RhCo(11-20) slab (space group P-6m2, No. 187), 7.9 Å film by PET-OMat-S (machine-learned potential) => surface energy per unit area 2.37 J m-2
In2GaSb3(010) slab (space group Imm2, No. 44), 13.5 Å film by PBE+D3 => surface energy per unit area 0.53 J m-2
Ru4CoNiAl6(010) slab (space group Cmmm, No. 65), 18.5 Å film by DFT (PBEsol) => surface energy per unit area 2.47 J m-2
ordered Hf0.5Zr0.5N(11-20) slab (space group P-6m2, No. 187), 4.7 Å film by vdW-DF-C09 (remark: doubtful: it includes the strain energy of another functional's geometry) => surface energy per unit area 3.18 J m-2
MgAl5(010) slab (space group C2/m, No. 12), 4.4 Å film by DFT (r2SCAN) => surface energy per unit area 0.98 J m-2
hexagonal close-packed Pd(10-10) slab, 14.1 Å film by DFT (PBEsol) => surface energy per unit area 1.75 J m-2; vs experimental value: Pd (fcc, Fm-3m): mean surface energy 2.1 J/m²
wurtzite CdS(10-10) slab (space group P63mc, No. 186), 10.9 Å film by DFT (r2SCAN) (remark: doubtful: it includes the strain energy of another functional's geometry) => surface energy per unit area 0.41 J m-2
Cu(110) slab, 7.6 Å film by LDA (VWN) (remark: doubtful: it includes the strain energy of another functional's geometry) => surface energy per unit area 2.13 J m-2; vs experimental value: Cu (Fm-3m): mean surface energy 1.73 J/m² (at high temperature, zero creep)